Computed values

[PBEsol] intermetallic Ru2IrCo(11-20) surface in P-6m2, 5.3 Å thick: surface energy = 3.49 J/m2
[LDA] intermetallic Sc5RhAu4(110) surface in P4/mmm, 9.4 Å thick (remark: doubtful: it includes the strain energy of another functional's geometry): surface energy = 1.56 J/m2
[MACE-MPA-0 (machine-learned potential)] Nb3WCN3 in P3m1, (11-20) surface, 4.4 Å film: surface energy = 2.33 J/m2
[PBEsol] InB3N4(11-20) surface in P3m1, 6.9 Å thick: surface energy = -0.56 J/m2